TaTe2, sheet; r²SCAN; work function: 4.99 eV
HfVS2Se2, atomically thin sheet; PBE; work function: 5.58 eV
VS2, sheet, -1.5% uniaxial strain along a shortest lattice vector; LDA (remark: doubtful); work function: 6.21 eV
C, sheet, +3% biaxial strain in its plane; LDA (remark: doubtful); work function: 4.73 eV
WNbTe4, atomically thin sheet, +2% in-plane biaxial strain; rSCAN; work function: 5.10 eV
GeSe2, sheet, +1.6% biaxial strain in its plane; PBEsol; work function: 5.72 eV
ZrTe2 (zirconium ditelluride), atomically thin sheet; PBE; work function: 4.88 eV
ScNbSe6, atomically thin sheet, at the lattice parameters of LuNbSe6; PBE (remark: doubtful); work function: 5.63 eV
HfVSe2Te2, sheet; PBE (remark: doubtful); work function: 4.84 eV
SrSbSe2Br, atomically thin sheet; r²SCAN; work function: 4.68 eV
TaSnS2Se2, sheet; revPBE (remark: doubtful); work function: 5.14 eV
NiOCl, atomically thin sheet, at the lattice parameters of CrOCl; PBE (remark: doubtful); work function: 6.17 eV
NbOS, atomically thin sheet; PBEsol (remark: doubtful); work function: 6.01 eV
LiS4Br, atomically thin sheet; revPBE; work function: 5.03 eV
ordered W0.5Mo0.5O3, atomically thin sheet; PBE (remark: doubtful); work function: 7.84 eV
FeBr2 (iron(II) bromide), atomically thin sheet, +3% in-plane biaxial strain; HSE06 (remark: doubtful: this k-mesh is coarse for a metal); work function: 5.42 eV